PBEsol+DMFT run on Y₂Co₃Ge (space group R3̄m), neutral vacant Y site (Va_Y), 24 atoms per supercell finished: largest persistent d-electron local moment in the paramagnet = 0.504 Bohr magnetons, highest instantaneous on-site magnetic moment of the d electrons = 1.511 Bohr magnetons
PBEsol+DMFT run on V2FeNiSn2 (space group I-42d) finished: largest persistent d-electron local moment in the paramagnet = 0.093 Bohr magnetons, highest instantaneous on-site magnetic moment of the d electrons = 1.950 Bohr magnetons
PBEsol+DMFT run on Nb4Co3 (space group P6/mmm) finished: largest persistent d-electron local moment in the paramagnet = 0.190 Bohr magnetons, highest instantaneous on-site magnetic moment of the d electrons = 1.755 Bohr magnetons, quasiparticle mass renormalization = 1.275
PBEsol+DMFT run on YMnGe (space group Pnma), neutral Mn vacancy, 24-atom cell finished: largest persistent d-electron local moment in the paramagnet = 3.531 Bohr magnetons, highest instantaneous on-site magnetic moment of the d electrons = 3.678 Bohr magnetons
PBEsol+DMFT run on Fe₄PtNi, (110)-oriented film, approximately 8 Å thick, indexed in the ordered unit cell, with Co on the outermost Fe sites finished: largest persistent d-electron local moment in the paramagnet = 2.281 Bohr magnetons, highest instantaneous on-site magnetic moment of the d electrons = 2.628 Bohr magnetons
PBEsol+DMFT run on Rh₂NiSe₆ (space group P1̄) finished: largest persistent d-electron local moment in the paramagnet = 0.172 Bohr magnetons, highest instantaneous on-site magnetic moment of the d electrons = 1.211 Bohr magnetons, quasiparticle mass renormalization = 1.184
PBEsol+DMFT run on MgTaRuCo (space group F-43m), neutral Co-on-Mg antisite, 32-atom cell finished: largest persistent d-electron local moment in the paramagnet = 1.635 Bohr magnetons, highest instantaneous on-site magnetic moment of the d electrons = 1.903 Bohr magnetons
PBEsol+DMFT run on TiFe₄In (space group F4̄3m), neutral vacant Ti site (Va_Ti), 24 atoms per supercell finished: largest persistent d-electron local moment in the paramagnet = 1.573 Bohr magnetons, highest instantaneous on-site magnetic moment of the d electrons = 2.260 Bohr magnetons
PBEsol+DMFT run on Cr₄AuGaC₂ (space group P6̄m2) finished: largest persistent d-electron local moment in the paramagnet = 0.573 Bohr magnetons, highest instantaneous on-site magnetic moment of the d electrons = 2.028 Bohr magnetons
PBEsol+DMFT run on HfV2P (space group Cmcm) finished: largest persistent d-electron local moment in the paramagnet = 0.161 Bohr magnetons, highest instantaneous on-site magnetic moment of the d electrons = 1.856 Bohr magnetons
PBEsol+DMFT run on Lu₆RuO₁₂ (space group R3̄) finished: largest persistent d-electron local moment in the paramagnet = 1.736 Bohr magnetons, highest instantaneous on-site magnetic moment of the d electrons = 2.273 Bohr magnetons
PBEsol+DMFT run on Ni3N (space group P6322), Pt substituting for Ni, 1 in 18 finished: largest persistent d-electron local moment in the paramagnet = 0.106 Bohr magnetons, highest instantaneous on-site magnetic moment of the d electrons = 1.077 Bohr magnetons
PBEsol+DMFT run on Mg₁₄YMn (space group P6̄m2), neutral Mn antisite on the Mg site (Mn_Mg) (next to 12 Mg), 32 atoms per supercell finished: largest persistent d-electron local moment in the paramagnet = 3.654 Bohr magnetons, highest instantaneous on-site magnetic moment of the d electrons = 3.733 Bohr magnetons
PBEsol+DMFT run on V5S8 (space group C2/m), La substituting for V (site 3 of 3), 1 in 10 finished: largest persistent d-electron local moment in the paramagnet = 2.123 Bohr magnetons, highest instantaneous on-site magnetic moment of the d electrons = 2.511 Bohr magnetons
PBEsol+DMFT run on MnSbO₄ (space group P2/c) finished: largest persistent d-electron local moment in the paramagnet = 3.849 Bohr magnetons, highest instantaneous on-site magnetic moment of the d electrons = 3.931 Bohr magnetons
PBEsol+DMFT run on cubic titanium trialuminide, Ru replacing Ti (Ru_Ti), 25% Ru substitution finished: largest persistent d-electron local moment in the paramagnet = 0.218 Bohr magnetons, highest instantaneous on-site magnetic moment of the d electrons = 1.674 Bohr magnetons
PBEsol+DMFT run on Mn₂SnF₆ (space group P3̄1m), neutral vacant Mn site (Va_Mn), 27 atoms per supercell finished: largest persistent d-electron local moment in the paramagnet = 4.913 Bohr magnetons, highest instantaneous on-site magnetic moment of the d electrons = 4.921 Bohr magnetons
PBEsol+DMFT run on SrRhIrGe2 (space group F222) finished: largest persistent d-electron local moment in the paramagnet = 0.006 Bohr magnetons, highest instantaneous on-site magnetic moment of the d electrons = 1.153 Bohr magnetons, quasiparticle mass renormalization = 1.023
PBEsol+DMFT run on Fe2Co2Ge (space group R-3m), (0001) surface, 12.4 Å film finished: largest persistent d-electron local moment in the paramagnet = 2.668 Bohr magnetons, highest instantaneous on-site magnetic moment of the d electrons = 2.809 Bohr magnetons
PBEsol+DMFT run on MoVS₃Se (space group P1), Sb replacing Mo (Sb_Mo) (next to 4 S and 2 Se), 1-in-4 replacement finished: largest persistent d-electron local moment in the paramagnet = 0.364 Bohr magnetons, highest instantaneous on-site magnetic moment of the d electrons = 1.839 Bohr magnetons
PBEsol+DMFT run on TiNb₃S₆ (space group P6₃22), Mn replacing Ti (Mn_Ti), 1-in-4 replacement finished: largest persistent d-electron local moment in the paramagnet = 4.138 Bohr magnetons, highest instantaneous on-site magnetic moment of the d electrons = 4.218 Bohr magnetons
PBEsol+DMFT run on LaRuGe₃(100) surface (space group I4mm), d_slab = 4.4 Å finished: largest persistent d-electron local moment in the paramagnet = 0.166 Bohr magnetons, highest instantaneous on-site magnetic moment of the d electrons = 1.527 Bohr magnetons, quasiparticle mass renormalization = 1.142
PBEsol+DMFT run on VRh4Pt4 (space group I4/mmm) finished: largest persistent d-electron local moment in the paramagnet = 0.114 Bohr magnetons, highest instantaneous on-site magnetic moment of the d electrons = 1.827 Bohr magnetons, quasiparticle mass renormalization = 1.133
PBEsol+DMFT run on Sc₂Mn₂CSi₂(100) surface (space group I4/mmm), d_slab = 5.7 Å finished: largest persistent d-electron local moment in the paramagnet = 2.661 Bohr magnetons, highest instantaneous on-site magnetic moment of the d electrons = 3.032 Bohr magnetons
PBEsol+DMFT run on Sc₂Pd₄ZnIn (space group R3̄m) finished: largest persistent d-electron local moment in the paramagnet = 0.007 Bohr magnetons, highest instantaneous on-site magnetic moment of the d electrons = 0.676 Bohr magnetons
PBEsol+DMFT run on vanadium sesquisulfide(101̄1) surface (space group R3̄c), d_slab = 9.3 Å finished: largest persistent d-electron local moment in the paramagnet = 1.151 Bohr magnetons, highest instantaneous on-site magnetic moment of the d electrons = 2.058 Bohr magnetons, quasiparticle mass renormalization = 2.165
PBEsol+DMFT run on MnAu2Zn, (110) film, about 9 Å thick finished: largest persistent d-electron local moment in the paramagnet = 3.859 Bohr magnetons, highest instantaneous on-site magnetic moment of the d electrons = 3.928 Bohr magnetons
PBEsol+DMFT run on Ta₂NbCN₂ (space group P3m1), O replacing N (O_N) (next to 6 Ta), 1-in-8 replacement finished: largest persistent d-electron local moment in the paramagnet = 0.079 Bohr magnetons, highest instantaneous on-site magnetic moment of the d electrons = 1.623 Bohr magnetons
PBEsol+DMFT run on CoNi₂CuAl₄ (space group P4mm) finished: largest persistent d-electron local moment in the paramagnet = 0.277 Bohr magnetons, highest instantaneous on-site magnetic moment of the d electrons = 1.327 Bohr magnetons
PBEsol+DMFT run on Zr₂TiN(010) surface (space group Immm), d_slab = 4.1 Å finished: largest persistent d-electron local moment in the paramagnet = 0.158 Bohr magnetons, highest instantaneous on-site magnetic moment of the d electrons = 1.619 Bohr magnetons, quasiparticle mass renormalization = 1.132
PBEsol+DMFT run on Co2FeSi (space group Fm-3m), Mg substituting for Fe, 1 in 8 finished: largest persistent d-electron local moment in the paramagnet = 2.495 Bohr magnetons, highest instantaneous on-site magnetic moment of the d electrons = 2.705 Bohr magnetons
PBEsol+DMFT run on manganese monoboride (space group Cmcm), Be replacing Mn (Be_Mn), 1-in-12 replacement finished: largest persistent d-electron local moment in the paramagnet = 1.457 Bohr magnetons, highest instantaneous on-site magnetic moment of the d electrons = 2.309 Bohr magnetons